DFT (r2SCAN) run on Ir3Be2Al(01-12) slab (P-3m1) finished: electron work function = 5.05 eV
r²SCAN+U run on Y7AlW8O32 (Fmmm) (remark: the magnetic order is undecided) finished: largest local moment = 0.44 Bohr magnetons, μ0M = 0.08 T, energetic preference for ferromagnetism over the lowest-lying alternative ordering = -1 meV per magnetic atom
r²SCAN+rVV10 run on Fe2VGa(111) slab (Fm-3m) finished: specific surface energy = 2.72 J/m2
hybrid DFT (HSE06) run on Ca4Ni3O10 (Pbca) finished: theoretical smallest valence-to-conduction band separation at the same k-point = 2.52 eV
r²SCAN+rVV10 run on Rh5Bi8(111) slab (P-1) finished: electron work function = 4.09 eV
DFT (r2SCAN) run on BeAl2SiO6 (P-1) finished: cell volume per atom = 8.6 Å3/atom
DFT (r2SCAN) run on ZnRuN2 (I-42d) finished: density = 6.81 g cm⁻³, E_compound − E_competing phases = 261 meV per atom, cohesive energy (E_coh) = 4.14 eV per atom, electronic density of states at the Fermi level N(EF) = 0.25 per eV per atom
DFT (r2SCAN) run on LiTiTa3N5 (C2), (101) surface finished: electron work function = 4.43 eV
DFT (r2SCAN) run on Lu2Ti2N3 (R-3m), dilute O impurity finished: ΔH_sol(O on N site) = -6.70 eV, heat of solution of oxygen on the nitrogen sublattice at the solubility limit = 0.08 eV, ΔV per O-for-N substitution = -1.3 Å3
DFT (r2SCAN) run on Ti4Hg2TlC3 (R3m) finished: cell volume per atom = 15.0 Å3/atom
RPBE run on Ag2In8As7Te3(100) slab (Cm) finished: RPBE adsorption energy of H = 0.00 eV, RPBE adsorption energy of Cl = -0.40 eV, ΔE_H* − ΔE_Cl* (RPBE) = 0.40 eV
r²SCAN+rVV10 run on Al6TcSi16SeO48 (P1) (remark: the magnetic order is undecided) finished: net magnetic moment μ = 0.04 μ_B/atom